Simulation summary

[MS1] HfNbCrN3 (C2/m) (remark: not the ground state): electronic DOS in a window of about ±0.4 eV centered on the Fermi energy = 0.375 states/eV per atom, spin polarisation in the vicinity of the Fermi level = 13.45 %, largest atomic spin magnetic moment = 2.698 μB
[HSE06] Rh6SrSiAs3 (P-6m2), neutral point defect As_Rh (12-fold site), supercell size: 33 atoms: electronic DOS in a window of about ±0.4 eV centered on the Fermi energy = 0.346 states/eV per atom
[LDA] tantalum molybdenum vanadium sulfide Ta2MoVS8 (Pmm2), neutral point defect Va_S (next to 1 Mo and 2 Ta), supercell size: 24 atoms: electronic DOS in a window of about ±0.4 eV centered on the Fermi energy = 0.578 states/eV per atom, spin polarisation in the vicinity of the Fermi level = -3.58 %, total magnetization of the cell = 1.852 μB, largest atomic spin magnetic moment = 0.624 μB
[HSE06] In5Sn2Bi4 intermetallic (P2/m), neutral point defect v_In (site 2 of 3), supercell size: 33 atoms (remark: doubtful): electronic DOS in a window of about ±0.4 eV centered on the Fermi energy = 0.418 states/eV per atom
[HSE03] TaFePd14 (P4/mmm), In substituting for Pd (site 4 of 5), 1 in 28: electronic DOS in a window of about ±0.4 eV centered on the Fermi energy = 0.519 states/eV per atom, spin polarisation in the vicinity of the Fermi level = -15.42 %, total magnetization of the cell = 8.891 μB, largest atomic spin magnetic moment = 3.816 μB
[WC] orthorhombic CoLa2O4: electronic DOS in a window of about ±0.4 eV centered on the Fermi energy = 0.377 states/eV per atom, spin polarisation in the vicinity of the Fermi level = -62.29 %, largest atomic spin magnetic moment = 1.967 μB [measured: ordered moment = 2.9 μB (for Co)]
[HSE06] BaMgPdZn (R3m), Ca substituting for Mg, 1 in 8: electronic DOS in a window of about ±0.4 eV centered on the Fermi energy = 0.476 states/eV per atom
[r²SCAN+SOC] Au6In intermetallic (P4/mmm): electronic DOS in a window of about ±0.4 eV centered on the Fermi energy = 0.315 states/eV per atom
[PBEsol] zirconium palladium bismuth antimonide Zr4Pd2BiSb5 (I-42m): electronic DOS in a window of about ±0.4 eV centered on the Fermi energy = 0.566 states/eV per atom
[PBEsol] MnRh2Ga4 (P4/mmm), neutral Ga vacancy, 28-atom cell: electronic DOS in a window of about ±0.4 eV centered on the Fermi energy = 0.470 states/eV per atom, spin polarisation in the vicinity of the Fermi level = -1.50 %, total magnetization of the cell = 0.655 μB, largest atomic spin magnetic moment = 2.636 μB
[PBEsol] CuGe (P63/mmc), neutral Cu-on-Ge antisite, 32-atom cell: electronic DOS in a window of about ±0.4 eV centered on the Fermi energy = 0.324 states/eV per atom
[OFR2] Fe3Ir intermetallic (R-3m), neutral point defect v_Fe, supercell size: 32 atoms: electronic DOS in a window of about ±0.4 eV centered on the Fermi energy = 0.759 states/eV per atom, spin polarisation in the vicinity of the Fermi level = -14.75 %, total magnetization of the cell = 69.74 μB, largest atomic spin magnetic moment = 2.896 μB